{"formula": "MgRhPuO6", "sg": "P-31c", "xc": "DFT (r2SCAN)", "electron mass (in the ab plane) [m_e]": 3.9}
{"formula": "ScZr3F15", "sg": "R-3c", "xc": "DFT (r2SCAN)", "electron mass (in the ab plane) [m_e]": 17, "electron mass (along c) [m_e]": 3.7}